## bare (100) face of TiN, reaction WF6 → WF5* + F* at a full inhibitor layer of butanethiol (bound by BuSH → C4H9S* + ½ H2; 5.6 per nm²), lateral cell area: 1.78 nm²
r²SCAN+rVV10 results
remark: not checked against measurements; an unconfirmed saddle; its electronic state is in doubt; other bonds change too; the inhibitors move aside, over an unknown barrier; the reference layer relaxed to a lower form
Ea from the adsorbed state: 1.42 eV

## wurtzite-phase Al₀.₇₅Sc₀.₂₅N (0001) layer between two grounded Zr-terminated ZrN (111) contacts, ferroelectric: 8 cation layers, single domain, ordering: zigzag minority-cation chains, electrodes: rock-salt ZrN strained to the ferroelectric, interfaces: abrupt
PBEsol with a finer k-mesh on r²SCAN+rVV10 geometries results
remark: the same calculation in HSE06 missed its lab check; a band edge is near the Fermi level in r2SCAN+rVV10, so carriers may spill into the film
electron barrier height for polarization directed away from the interface: 0.17 eV
Φn (P pointing toward the interface): 1.24 eV
hole Schottky barrier height with polarization pointing away from the interface: 3.52 eV
hole Schottky barrier height with polarization pointing toward the interface: 2.46 eV

## gas-phase reaction Sc(OtBu)3 → Sc(OH)(OtBu)2 + Me2C=CH2
ωB97M-V//PBE0-D3(BJ) results
remark: not checked against measurements
single-step barrier height in enthalpy at 298 K: 267.5 kJ mol⁻¹
Gibbs free energy of activation at 298 K and 1 bar (one step): 272 kJ mol⁻¹
Gibbs free energy of activation at 500 K and 1 bar (one step): 275 kJ mol⁻¹
Gibbs free energy of activation at 700 K and 1 bar (one step): 278 kJ mol⁻¹

## gas-phase bond fission of CH₂ClCH₂Cl yielding CH₂ClCHCl + H, parent molecule: 1,2-dichloroethane
B2GP-PLYP-D3(BJ)//ωB97X-D3(BJ) results
remark: not checked against measurements
bond dissociation energy at 0 K: 4.04 eV

## (CF₃)₂CFC(O)CF₂ + F⁻ channel of DEA to gaseous C₅F₁₀O, parent molecule: perfluoro(3-methyl-2-butanone)
ωB97M-V//ωB97X-D3(BJ) results
remark: not checked against measurements
thermochemical threshold Eth(0 K): 1.43 eV

## the gas-phase protolysis WCl6 + HI → WCl5I + HCl
ωB97M-V//ωB97X-D3(BJ) results
Eckart tunnelling correction κ for the highest-energy TS at 100 °C: 1.4
Eckart tunnelling correction κ for the highest-energy TS at 200 °C: 1.2
Eckart tunnelling correction κ for the highest-energy TS at 300 °C: 1.2
Eckart tunnelling correction κ for the highest-energy TS at 400 °C: 1.1

## a single Mo adatom at a close-packed step, with Ta in every second site of its edge, of Mo(110)
transition-state theory on r²SCAN+rVV10 results
remark: this method missed its lab check on barriers; the slab's magnetism may be an artefact; the added element's arrangement is assumed
step-down hop rate per path at 25 °C: 2.3e-24 s⁻¹
step-down hop rate per path at 100 °C: 4.3e-17 s⁻¹
step-down hop rate per path at 250 °C: 8.7e-09 s⁻¹
step-down hop rate per path at 400 °C: 0.00035 s⁻¹

## zinc blende AlN doped with 25% Sc on the cation sites, cell and ions relaxed to zero stress, single Al₃₆Sc₁₂N₄₈ SQS cell
PBEsol results
remark: not checked against measurements
E − Ewz: 64.6 meV per formula unit

## H-terminated Si(111) (one H per surface Si atom), etch step (*Si)SiH2F + H2O(g) → *SiH + SiH2F(OH)(g) (H2O breaking the last Si-Si back bond), periodic slab with a lateral area of 1.15 nm²
HSE06-D3(BJ)//r²SCAN+rVV10 with a CCSD(T) cluster correction results
remark: not checked against measurements
E_ads = E(surface + reactant) − E(surface) − E(reactant): -0.18 eV
E(separated products) − E(separated reactants): -0.86 eV
ΔE (separated reactants → adsorbed products): -1.08 eV
E_des of the gaseous product: 0.22 eV

## gas-phase reaction RhCl → Rh + Cl
PBE0-D3(BJ) results
remark: not checked against measurements; spin-orbit coupling is treated only roughly; a ground state's spin is unsure
bond dissociation enthalpy, ΔH_298: 374.1 kJ mol⁻¹
reaction entropy at 298 K and 1 bar: 96 J/(mol K)

## m-HfO₂, tungsten-on-hafnium substitution (WHf), total magnetic moment 1 μB for q = +1 and 2 μB for q = 0
DD-r²SCAN results
remark: such barriers missed their lab check, and real ones can be far lower
ΔEb for electron capture, q = +1 (classical, from potential energy curves along the configuration coordinate): 0.77 eV
activation barrier for capture of an electron at charge +1, Marcus model: 0.78 eV

## a-Si₃N₄ surface bearing 4.3 NH₂ groups and 4.3 NH groups per nm², (benzene)(1,3-cyclohexadiene)ruthenium adsorbed on a full inhibitor layer of acetic acid (bound by AcOH + NH2* → C2H3O2* + NH3; 4.3 per nm²), less one molecule per cell,, lateral cell area: 1.16 nm²
r²SCAN+rVV10 results
remark: not checked against measurements; one patch of a glass that a learned potential made; the slab has a lower form
energy of molecular adsorption, with negative values meaning bound: -0.87 eV

## isolated Rh⁰–Hg⁰ atom pair, rhodium projectile, mercury target at rest, energies in the laboratory system, classical scattering by the repulsive branch of the lowest state identified
scalar-relativistic r²SCAN results
remark: not checked against measurements
−(1/N)(dE/dx)_n at E = 151 eV: 375 eV Å²
−(1/N)(dE/dx)_n at E = 454 eV: 732 eV Å²
−(1/N)(dE/dx)_n at E = 1513 eV: 1420 eV Å²
−(1/N)(dE/dx)_n at E = 4539 eV: 2400 eV Å²

## monoclinic WP₂, relaxed using the r2SCAN functional, b the shortest axis and a the longest
r²SCAN + SOC + Boltzmann transport with a constant mean free path results
remark: not checked against measurements
orbital MR (B ⊥ I, Bλ = 100 T nm, three-axis average): 1.0 %
orbital MR (B ⊥ I, Bλ = 1000 T nm, three-axis average): 49 %
orbital contribution to the longitudinal magnetoresistance at Bλ = 100 T nm, averaged over x, y and z: 0.41 %
orbital contribution to the longitudinal magnetoresistance at Bλ = 1000 T nm, averaged over x, y and z: 12 %

## Ru (P63/mmc), randomly placed Si atoms on Ru sites, 3.1 per 100 lattice sites
LDA on PBEsol geometries results
density of states at the Fermi level: 0.79 states/(eV atom)

## α-cristobalite SiO₂ (101) with silanol number αOH = 4.9 nm⁻² (single silanols), N atom (in Cl4H2NSi2; bonded to 2 H and Si; accepting an H bond from O, donating an H bond to O) of the adsorbed product of the step O-Si(SiCl3)Cl2* + NH3 → O-Si(SiCl3)Cl(NH2)* + HCl (earlier: Si2Cl6 binds at O-H and loses Cl as HCl; SiCl3 = trichlorosilyl), coverage = 0.61/nm2
r²SCAN on r²SCAN+rVV10 geometries results
remark: the product may have lower forms
Bader effective charge of nitrogen in the ground state: -1.64 e
Bader charge on N in the core-hole state, including the charge of the hole: -1.41 e
core-hole-induced increase in the adsorbate's Bader electron count (overestimates CT): 0.12

## amorphous InGaZnO4 with 6.9 OH per nm², reaction O-H* + HfCl4 → O-HfCl3* + HCl at a full inhibitor layer of aniline (bound by aniline + OH* → C6H6N* + H2O; 4.3 per nm²), 1.16 nm² cell
r²SCAN+rVV10 results
remark: not checked against measurements; one patch of a glass that a learned potential made; the slab has a lower form
ΔE, separated reactants → separated products: 0.16 eV

## the gas-phase ligand exchange AlH(CH3)2 + Zn(C2H5)2 → Al(C2H5)(CH3)2 + ZnH(C2H5)
ωB97X-D3(BJ) results
new Al–C bond length in the first product: 1.96 angstrom
Mayer bond order of the new Al-C bond in the first product: 1.01
Hirshfeld charge q(Al) in the first product: 0.58 e
Zn-H bond length in the second product (bond formed by the reaction): 1.54 angstrom
second-product Mayer bond order for the newly created Zn–H bond: 0.94
Hirshfeld charge on Zn in the second product: 0.41 e

## hydroxylated α-Al₂O₃(0001) (15.3 bridging OH per nm²) with adsorbed Ni(CO)₄, molecular adsorption, coverage 0.73 nm⁻²
r²SCAN+rVV10 results
min. d(H···O), H-bond with surface O-H as the donor: 2.19 angstrom
largest Ni-C bond length change upon adsorption: 0.011 angstrom

## amorphous 5:1:6 indium-gallium-zinc oxide, O atom (bonded to 2 In and 1 Zn; 3.66 Å from the defect) at an O vacancy (charge +2; the missing O was bonded to 2 In and 2 Zn; nearest metals In at 2.2 Å, Zn at 2.2 Å, Zn at 2.2 Å, In at 2.3 Å and Zn at 3.6 Å)
HSE06 on r²SCAN geometries results
remark: such values missed their lab check; a learned potential made the glass; includes a lasting rearrangement of the glass; the sign means little, as η is near 1
C_Q (e²qQ/h) of ¹⁷O: 3.52 MHz

## clean anatase TiO₂(101) surface, ordered monolayer of the sulfonic acid C4H10O3S (R-SO3H → RSO3* + H*, R = butyl, H* on a surface anion), areal density 5.17 nm⁻², 2-molecule supercell
rev-vdW-DF2 results
count of tail torsion angles in the gauche state: 0 per cell
mean molecule–substrate bond count: 1 per molecule
average adsorbate–substrate bond length d(O–Ti): 1.97 angstrom

## ionizing electron collision that splits a free NbI molecule to give I + Nb⁺ + 2e
r²SCAN-D4//ωB97X-D3(BJ) results
remark: not checked against measurements; includes a large, rough spin-orbit shift; an atom's spin-orbit lowering may be too small
thermochemical threshold Eth(0 K): 10.24 eV

## clean copper (111) surface, reaction Ru(tmm)(CO)3 → Ru(CO)3* + tmm* (Ru(tmm)(CO)3 = tricarbonyl(trimethylenemethane)ruthenium) at a full inhibitor layer of 1-hexyne (bound by BuCCH → C6H9* + ½ H2; 6.1 per nm²), at a gas pressure of 10 Pa, in a 1.48 nm² simulation cell
transition-state theory on optB88-vdW//r²SCAN+rVV10 results
remark: not checked against measurements; from a constrained structure, not a true saddle; the inhibitors move aside, over an unknown barrier; with estimated vibrations
log10 of the rate constant from the adsorbed state in s⁻¹ at 250 °C: -30.1

## PbAu₅K₃ (Imma), at the r2SCAN equilibrium geometry, lattice constants ordered a < c < b
HSE06 + Boltzmann transport with a constant mean free path results
remark: not checked against measurements
orbital MR (B ⊥ I, Bλ = 100 T nm, three-axis average): 4.3 %
orbital MR (B ⊥ I, Bλ = 1000 T nm, three-axis average): 100 %
orbital contribution to the longitudinal magnetoresistance at Bλ = 100 T nm, averaged over x, y and z: 2.3 %
orbital contribution to the longitudinal magnetoresistance at Bλ = 1000 T nm, averaged over x, y and z: 37 %